Calculated properties

* Ba14 Bi6 In6 O42 Pb1 U1 [R-3]: r²SCANh density 7.72 g/cm³
* Ti8TaSi15O47N [P1]: DFT-PBEsol density 3.40 g/cm³, E$_{hull}$ (compound itself excluded from the hull) 44 meV atom⁻¹
* tungsten dioxide [Pna2$_1$]: r²SCAN+U density 10.95 g/cm³ [experiment: WO2 (δ, P21/c): density = 10.82 g/cm³ (theoretical (X-ray) density)]
* Ge5 Pd15 Pt1 Te6 [Cm]: DFT-r2SCAN density 9.69 g/cm³, E$_{hull}$ (compound itself excluded from the hull) 61 meV atom⁻¹, crystal binding energy relative to isolated atoms 4.11 eV per atom, total DOS at the Fermi energy 0.36 per eV per atom
* Hg1 O32 Sr23 Zr4 [Cmmm], without spin polarization: PBE0 density 4.97 g/cm³
* ordered PtIn$_{0.75}$Ga$_{0.25}$ [P2$_1$/m]: DFT-r2SCAN density 12.84 g/cm³, E$_{hull}$ (compound itself excluded from the hull) 4 meV atom⁻¹, crystal binding energy relative to isolated atoms 4.75 eV per atom, total DOS at the Fermi energy 0.30 per eV per atom
* Hg1 S5 Si1 Zn2 [P1]: r²SCAN+rVV10 density 4.57 g/cm³, E$_{hull}$ (compound itself excluded from the hull) 43 meV atom⁻¹, crystal binding energy relative to isolated atoms 3.38 eV per atom
* Zr2N2Te [C2/c]: DFT-r2SCAN density 5.88 g/cm³, E$_{hull}$ (compound itself excluded from the hull) -61 meV atom⁻¹, crystal binding energy relative to isolated atoms 6.29 eV per atom
* Ag2IF [Cmce]: r²SCAN+rVV10 density 7.24 g/cm³, E$_{hull}$ (compound itself excluded from the hull) 29 meV atom⁻¹, crystal binding energy relative to isolated atoms 2.89 eV per atom
* As7 Be8 Ga1 Gd1 Na7 O32 [C2]: DFT-r2SCAN density 3.64 g/cm³, E$_{hull}$ (compound itself excluded from the hull) 44 meV atom⁻¹, crystal binding energy relative to isolated atoms 4.94 eV per atom
* Ba3 Nb1 O13 Sc4 Sr2 [P-1]: DFT-r2SCAN density 5.17 g/cm³, E$_{hull}$ (compound itself excluded from the hull) 71 meV atom⁻¹, crystal binding energy relative to isolated atoms 6.36 eV per atom
* Ba1 Cu1 Pd1 [Imma]: r²SCAN+rVV10 density 8.27 g/cm³, E$_{hull}$ (compound itself excluded from the hull) 115 meV atom⁻¹, crystal binding energy relative to isolated atoms 3.86 eV per atom, total DOS at the Fermi energy 0.30 per eV per atom
* Au1 N1 Th1 [P4/nmm]: DFT-r2SCAN density 12.07 g/cm³, E$_{hull}$ (compound itself excluded from the hull) -13 meV atom⁻¹, crystal binding energy relative to isolated atoms 6.14 eV per atom, total DOS at the Fermi energy 0.03 per eV per atom
* S1 Si1 Ti1 [Pnma]: DFT-r2SCAN density 3.96 g/cm³, E$_{hull}$ (compound itself excluded from the hull) 280 meV atom⁻¹, crystal binding energy relative to isolated atoms 4.92 eV per atom, total DOS at the Fermi energy 0.25 per eV per atom
* Cu1 Li1 O2 [R-3m]: DFT-r2SCAN density 4.97 g/cm³, E$_{hull}$ (compound itself excluded from the hull) 20 meV atom⁻¹, crystal binding energy relative to isolated atoms 4.05 eV per atom
* Cl1 Mg1 Sb1 Sr1 [P6$_3$mc]: r²SCAN+rVV10 density 3.61 g/cm³, E$_{hull}$ (compound itself excluded from the hull) 102 meV atom⁻¹, crystal binding energy relative to isolated atoms 3.55 eV per atom